Simulation summary

Ta5Mo(10-10) surface (P-3m1, no. 164), d_slab = 4.0 Å
functional: hybrid DFT (HSE06)
remark: doubtful: it includes the strain energy of another functional's geometry
surface energy γ: 3.1 J/m²

RbEuS2(11-20) surface (R-3m, no. 166), d_slab = 4.1 Å
functional: DFT-PBEsol
electron affinity (EA): 4.4 eV

IrNi2Sb6 (P-31m, no. 162)
functional: MACE-MPA-0 (machine-learned potential)
lowest optical phonon frequency at Γ (imaginary shown as negative): 70.13 1/cm

Mg4Ac4Ge4IBr3 (Pm, no. 6)
functional: rev-vdW-DF2
mean bond length at the Br site for 3-fold coordination: 3.212 Å
mean bond length at the I site for 3-fold coordination: 3.416 Å